Computed values

## AuRb₂I (R3m, #160)
PET-OMat-S (machine-learned potential) results
shear modulus (Hill average): 4.32 GPa
Young's modulus (Hill average): 11.22 GPa
elastic constant C11: 13.32 GPa
elastic constant C12: 6.76 GPa
elastic constant C13: 6.80 GPa
elastic constant C33: 16.97 GPa

## LuYRbF₇ (Amm2, #38), on the lattice of CsYLuF7
HSE06+BSE results
remark: doubtful
binding energy of the lowest direct exciton: 3.899 eV
energy of the lowest bright exciton: 5.314 eV
refractive index at 589 nm with excitons: 1.537

## Zr₂CO (R-3m, #166)
r²SCAN+rVV10 results
density of states within about 0.2 eV of the Fermi level: 0.280 states/eV per atom
mean Fermi velocity: 6.740 10⁵ m/s
Drude plasma energy (mean over directions): 5.920 eV
Drude plasma energy (in the basal plane): 6.783 eV
Drude plasma energy (along c): 3.619 eV
resistivity times mean free path, ρλ (mean over directions): 12.12 10⁻¹⁶ Ω m²

## SnSc₄O₂Se (P-6m2, #187)
MACE-MPA-0 (machine-learned potential) results
elastic constant C44: 68.31 GPa
Poisson's ratio (Hill average): 0.252
longitudinal speed of sound in a polycrystal: 5.801 km/s
transverse speed of sound in a polycrystal: 3.338 km/s
elastic Debye temperature: 434.5 K

## ordered Sn₀.₁₂₅Si₀.₈₇₅ (Cm, #8), -0.8% biaxial strain in the (001) plane
HSE06 results
volume: 21.4 Å³ per atom

## AlSiSe (R-3m, #166)
RPA@r²SCAN results
remark: doubtful: it includes the strain energy of another functional's geometry
energy of formation: -0.65 eV per atom

## La₂MgSiO₆ (I4/m, #87)
r²SCAN results
volume: 11.0 Å³ per atom

## TaPd2Ni (P4/mmm), -3.6% biaxial strain in the (001) plane, other dimensions held
r²SCAN results
mean distance to the nearest neighbour: 2.611 Å
shortest distance from Ta to its first shell of neighbours: 2.611 Å
longest distance from Ta to its first shell of neighbours: 2.685 Å

## TiAg₃LiSe₄ (P-43m, #215)
SevenNet-l3i5+D3(BJ) (machine-learned potential) results
bulk modulus: 32 GPa

## PbSnGe₃Si₃ (Pm, #6)
HSE06 results
energy of formation: 0.17 eV per atom

## YTe (P4/nmm, #129), on the lattice of ScTe
HISS results
calculated band gap: 0.00 eV
experiment: unstrained YTe (Fm-3m): band gap 0 eV (a metal, no gap)

## ordered Mg₀.₂Zn₀.₈S (R-3m, #166)
GW (G0W0 from r²SCAN) results
calculated band gap: 1.27 eV